First-principles data

crystal & system & method & remark & result \\
\hline
InGaZnO$_4$ in the amorphous state & Zn atom (bonded to 4 O; 2.85 Å from the defect) at an O vacancy (charge +2; the missing O was bonded to 1 Ga and 2 Zn; nearest metals Zn at 2.6 Å, Zn at 2.8 Å, Zn at 2.9 Å, Ga at 2.9 Å and Ga at 3.5 Å) & HSE06 on r²SCAN geometries & such values missed their lab check; a learned potential made the glass & C_Q(⁶⁷Zn) -24.0 MHz \\
CH$_3$/W(110) & lateral cell area: 1.14 nm² & RPBE//rev-vdW-DF2 & - & average chemisorption or physisorption energy per adsorbate at 0.9 per nm², negative if bound -2.09 eV; average chemisorption or physisorption energy per adsorbate at 3.5 per nm², negative if bound -2.09 eV; average chemisorption or physisorption energy per adsorbate at 5.3 per nm², negative if bound -1.97 eV; average chemisorption or physisorption energy per adsorbate at 7.0 per nm², negative if bound -1.79 eV; average chemisorption or physisorption energy per adsorbate at 8.8 per nm², negative if bound -1.60 eV; average chemisorption or physisorption energy per adsorbate at 10.5 per nm², negative if bound -1.34 eV \\
first transition state in the aqueous oxidation of the Ge-Sn bond of GeF3-SnH3 (a cluster model of GeSn) by H2O2 & 3 further explicit waters, etchant at 1 mol/L, multistep oxidation; at this point: Sn-O forms & ωB97M-V/SMD//B3LYP-D4 & the vibrations don't confirm a saddle & Ge-Sn Wiberg bond order (bond to the leaving group) 0.79; net atomic charge of the germanium centre from intrinsic atomic orbitals 1.36 e; intrinsic atomic orbital (IAO) charge of the departing tin 0.68 e \\
amorphous Si$_3$N$_4$, surface groups: 4.3 NH$_2$/nm² + 4.3 NH/nm² & reaction [C2H3O2]* + Ru(chd)(CO)3 → [C2H3O2]Ru(chd)(CO)2* + CO (Ru(chd)(CO)3 = tricarbonyl(1,3-cyclohexadiene)ruthenium) at a full inhibitor layer of acetic acid (bound by AcOH + NH2* → C2H3O2* + NH3; 4.3 per nm²), less one molecule per cell,, at a gas pressure of 10 Pa, in a 1.16 nm² simulation cell & transition-state theory on rev-vdW-DF2//r²SCAN+rVV10 & not checked against measurements; from a constrained structure, not a true saddle; its edge-sharing tetrahedra may be unusually reactive; one patch of a glass that a learned potential made; the separated products may be too high; the slab has a lower form; with estimated vibrations & log10 of the site-normalised net rate (s⁻¹) at 150 °C, parallel reactions not considered -15.7; log10 of the site-normalised net rate (s⁻¹) at 250 °C, parallel reactions not considered -12.7; log10 of the site-normalised net rate (s⁻¹) at 350 °C, parallel reactions not considered -10.7 \\
anatase polymorph of TiO$_2$ with 1 Bi and 1 Ta incorporated substitutionally at Ti sites for every 8 formula units & most stable of the configurations tested, unstressed P1 structure, axes as in ideal anatase with a ≤ b, single-domain constant-strain values at 0 K & r²SCAN+rVV10 with PBEsol's Born charges and ε∞ & this method missed its lab check; the cell is polar, so this may be a frozen ferroelectric's response & isotropic average of the static dielectric tensor 43.1; static ε$_r$ (E ∥ a) 49.3; static relative permittivity along the b axis 51.7; static permittivity parallel to the c axis 28.3 \\
H interstitial in amorphous In-Ga-Zn-O (In:Ga:Zn = 4:2:3) & model 4 (168 atoms/cell) & DD-PBE0 + transition-state theory with r²SCAN prefactors & a learned potential made the glass; the activation energy is too high, to judge by measurements & E$_a$ of defect diffusion in charge state +1, 100–400 °C 1.66 eV; log10 of the diffusion prefactor in cm²/s (charge +1, 100 to 400 °C) -0.4 \\
A-La$_2$O$_3$ & Ni substitutional on La, most favourable atomic arrangement for each defect charge & DD-r²SCAN & the supercell may bias an open shell's anisotropy; not checked against measurements & lowest principal value of the elastic dipole tensor for q = -1, E$_F$ = E$_{VBM}$ (positive = expansive) -6.6 eV; elastic dipole P$_{mid}$ (intermediate eigenvalue, positive for outward expansion of the crystal), charge -1, E$_F$ = VBM -5.0 eV; largest principal value of the elastic dipole tensor in charge state -1 with the Fermi level at the VBM (positive for lattice expansion) -0.2 eV \\
amorphous SiO2 with 4.1 OH per nm² & reaction O-H* + ZrCl4 → O-ZrCl3* + HCl at a full inhibitor layer of (dimethylamino)trimethylsilane (bound by SiMe3(NMe2) + H* → SiC3H9* + C2H7N; 2.8 per nm²), less one molecule per cell,, 1.45 nm² cell & rev-vdW-DF2//r²SCAN+rVV10 & not checked against measurements; one patch of a glass that a learned potential made; the slab has a lower form & transition-state energy relative to the separated reactants -0.11 eV; activation barrier relative to the adsorbed state 0.60 eV; shift of the transition-state energy by the inhibitor, inhibited less uninhibited surface, each at its best site 0.35 eV; reaction energy before product desorption, relative to the separated reactants -0.39 eV; overall energy change of reaction from isolated reactants to isolated products 0.03 eV \\